Q: What does MACE-MPA-0 (machine-learned potential) give for tetragonal FeIr$_4$In$_3$ (#123) (on the lattice of FeIr4Al3)?
A: The bulk modulus is 450 GPa.

Task: estimate the EV93 result for IrTi7 (Fmmm).
Answer: density of states N(E) averaged over approximately E$_F$ ± 0.2 eV 1.716 states/eV per atom

Task: estimate the LAK result for tetragonal ZrNi$_2$P$_2$ (#139).
Answer: calculated bandgap 0.00 eV

Task: estimate the r2SCAN+D3(BJ) result for triclinic C$_{18}$H$_{14}$O$_2$S$_2$ (#2) (at 4 GPa).
Answer: lattice parameter along the a axis 3.504 Å, b-axis length 9.472 Å, length of lattice vector c 9.947 Å, mass density 1.757 g/cm^3, mean nearest-neighbour distance 1.162 Å and distance from hydrogen to the closest atom in its first coordination shell 1.078 Å

Q: What does GFN1-xTB (tight binding) give for tetragonal SnGe$_7$C$_2$ (#119) (-0.75% uniaxial strain along [100])?
A: The volume is 20.0 Å3/atom.

Q: What does MACE-MPA-0 (machine-learned potential) give for trigonal Sn$_4$Pb (#164)?
A: The G$_{Hill}$ is 6.20 GPa, the Young's modulus (Voigt–Reuss–Hill average) is 17.73 GPa, the elastic stiffness coefficient c$_{11}$ is 53.32 GPa, the elastic stiffness coefficient c$_{12}$ is 39.77 GPa, the elastic stiffness coefficient c$_{13}$ is 33.71 GPa and the elastic stiffness coefficient c$_{33}$ is 63.70 GPa.

Task: estimate the HSE06+BSE result for orthorhombic PbH$_3$F (#62).
Answer: binding energy of the lowest zero-momentum exciton 1.163 eV and index of refraction n at a wavelength of 589 nm accounting for electron-hole attraction 1.880

Q: What does HSE06 hybrid DFT give for Zr5Se4 (I4/m)?
A: The calculated bandgap is 0.00 eV.

Task: estimate the WC result for chalcopyrite silver aluminum selenide (+0.5% uniaxial strain along [001]).
Answer: energy difference ΔE with respect to the unstrained lattice 0.054 meV/atom and stress along the uniaxial loading direction (positive for tension) 0.147 GPa

Q: What does DFT (PBEsol) give for DyMoO4 (I41/amd)?
A: The density of states N(E) averaged over approximately E$_F$ ± 0.4 eV is 1.196 states/eV per atom, the spin polarization ratio near the Fermi energy is -83.60 % and the largest atomic spin magnetic moment is 4.567 μB.

Task: estimate the DFT (PBEsol) result for tetragonal Ba$_4$Bi$_2$O (#107).
Answer: volume 36.3 Å3/atom

Task: estimate the r2SCAN meta-GGA result for rhombohedral Co$_5$Pd$_3$ (#160) (spins ferromagnetic).
Answer: lattice parameter along the a axis 2.628 Å, length of lattice vector c 50.55 Å, mass density 10.12 g/cm^3 and mean nearest-neighbour distance 2.536 Å

Q: What does revTPSS give for rhombohedral MgCd$_2$Sn$_2$S$_5$ (#166) (on the lattice of MgCd2Sn2Se5)?
A: The calculated bandgap is 0.69 eV.

Q: What does MACE-MPA-0 (machine-learned potential) give for cubic MnNi$_2$Li (#225) (remark: without LO-TO splitting)?
A: The top zone-centre optical mode is 425 cm-1.

Task: estimate the revTPSS result for tetragonal PtCuAl$_6$ (#123) (at 12 GPa).
Answer: density of states N(E) averaged over approximately E$_F$ ± 0.2 eV 0.345 states/eV per atom

Task: estimate the rVV10 result for C10H6As4O4 (Fmmm) (+1.2% biaxial strain in the (001) plane).
Answer: volume 15.2 Å3/atom